Calculated properties

polar orthorhombic (Pca2_1) ZrO2, Mg on 3.12% of cation sites, compensating O vacancies on 1.56% of O sites, uncompensated O vacancies on 3.12% of O sites, stress-free, one SQS (Zr31MgO61), homogeneous switching, polar layers become spacers and spacers become polar by r²SCAN+rVV10 → mean travel of the anions relative to the cations 0.511 Å, effective charge of an anion over its travel -2.04 e
gas-phase addition Mo((CH3)3CN)2(N(CH3)2)2 + BH3 → MoH(BH2NC(CH3)3)((CH3)3CN)(N(CH3)2)2 by PBE0-D3(BJ)//ωB97X-D3(BJ) (remark: not checked against measurements; a species has a lower, rearranged form) → reaction enthalpy at 298 K -94.8 kJ/mol
Si(100)-(2×1) fully covered by NH2–Si–Si–H dimers, all oriented the same way within the row, etch step (*Si)2(*SiH)Si(NH2) + HCl(g) → (*Si)2(*SiH)SiCl + NH3(g) (HCl replacing NH2), in-plane cell area of 1.18 nm² by r²SCAN+rVV10 (remark: not checked against measurements; a proton is already shared or passed in the adsorbed state) → adsorption energy before reaction (negative if bound) -0.90 eV
reaction Rh(C2H4)(Cp)* → Rh(C2H4)* + (Cp)* on Rh(100) by rev-vdW-DF2 (remark: this method missed its lab check; a bond is so stretched that an adsorbate may be little more than its pieces; a pose with a barely broken bond is lower; the barrier may be far too high, as the path may not begin at the reactant's lowest pose) → activation barrier from the adsorbed reactant 0.75 eV
monoclinic HfO2 in P21/c, N on O's site next to interstitial Li, charge +1, spin 1/2, on the O site with 3 Hf at a mean 2.08 Å, about C1 symmetry, nucleus: N with 1 Li at 2.11 Å and 3 Hf at 2.14 to 2.22 Å, part of the defect and with the most spin by r²SCAN on HSE06 geometries (remark: this charge is never the stable one) → quadrupole coupling eQVzz/h of ¹⁴N 6.21 MHz, net spin on the atom (in its Voronoi cell) 0.825 electrons
bare Ge(100) showing the p(2×2) buckled-dimer structure, reaction MgCp2 → Mg(C5H5)* + C5H5* (dissociative adsorption), surface supercell of 1.28 nm² by rev-vdW-DF2//r²SCAN+rVV10 (remark: r2SCAN+rVV10 missed its lab check on barriers) → activation barrier (from an intermediate) 0.60 eV, transition-state energy (relative to the separated reactants) -0.50 eV, reverse barrier (from an intermediate) 0.37 eV, overall barrier (largest rise from any state to a later one) 0.60 eV
WCl6 adsorbed on Si-terminated tetragonal WSi2(112) precovered with 4.8 CH3 per nm², 1.24 nm² cell by optB88-vdW//rev-vdW-DF2 (remark: the same calculation in rev-vdW-DF2 missed its lab check on clean surfaces; includes a transfer of charge that depends on the cell, and is probably overstated; an adsorbed state may be short-lived; it binds differently on the clean surface) → change in adsorption energy from the clean surface (positive if weaker) 1.24 eV
In-Ga-Zn oxide (amorphous, 2:1:1 metal atomic ratio), O atom (bonded to 1 In, 1 Ga and 2 Zn; to 1 In, 1 Ga and 1 Zn without the defect; 3.56 Å from the defect) at interstitial H (charge -1; as H on metal; nearest metals Ga at 1.6 Å, In at 2.6 Å, Ga at 2.7 Å, Zn at 2.7 Å and Ga at 2.8 Å) by DFT-r2SCAN (remark: such values missed their lab check; a learned potential made the glass; usually not the lowest form at this charge) → quadrupole coupling C_Q of ¹⁷O -2.17 MHz, field-gradient asymmetry η 0.36